Calculated properties

Formula  Space group  Theory  Density ρ [g/cm^3]  Formation energy with respect to competing phases [meV per atom]  Atomization energy per atom [eV atom⁻¹]
LaNbF7  P21/c  r2SCAN+rVV10  5.31  34  5.72